## Sr2TiHfO6 (I4/m)
DFT-PBE results
ΔEf: -3.25 eV per atom